Mn2Cu3Ga in R-3m; r2SCAN meta-GGA; net spin moment 0.00 Bohr magnetons per atom
CaFeO(AsO4) in P212121, No. 19; r²SCAN+U; net spin moment 0.00 Bohr magnetons per atom
Bi2CoSnO6 in P21/c, No. 14; r²SCAN+U+rVV10; net spin moment 0.00 Bohr magnetons per atom
Y2Zr2O2N2I3F in P-3m1, No. 164; r²SCAN+rVV10; net spin moment 0.00 Bohr magnetons per atom
lanthanum heptatantalate in P-6c2, No. 188; r2SCAN meta-GGA; net spin moment 0.00 Bohr magnetons per atom
CaMn2GeN4 in I-42m, No. 121; r²SCAN+U; net spin moment 0.00 Bohr magnetons per atom
NiZrN2 in P4/mmm, No. 123; r2SCAN meta-GGA; net spin moment 0.00 Bohr magnetons per atom
SiSe3 in Cc; r²SCAN+rVV10; net spin moment 0.00 Bohr magnetons per atom
Bi2MoO5 in P-1, No. 2; r²SCAN+rVV10; net spin moment 0.00 Bohr magnetons per atom
PdNbO4 in P21/c, No. 14; r2SCAN meta-GGA (remark: the magnetic order is undecided); net spin moment 0.01 Bohr magnetons per atom
Nb6WBi in P4/nmm, No. 129; r2SCAN meta-GGA; net spin moment 0.00 Bohr magnetons per atom
Ni3Cu3Te in C2/m, No. 12; r2SCAN meta-GGA (remark: the magnetic order is undecided); net spin moment 0.09 Bohr magnetons per atom
CoGa2Al in Cmcm; r2SCAN meta-GGA; net spin moment 0.00 Bohr magnetons per atom
K4BN2Cl in Fdd2; r2SCAN meta-GGA; net spin moment 0.00 Bohr magnetons per atom
TiTaFe4Sn2 in P4/mmm; r2SCAN meta-GGA; net spin moment 0.00 Bohr magnetons per atom
AgZn2InSe4 in P3m1, No. 156; r²SCAN+rVV10; net spin moment 0.00 Bohr magnetons per atom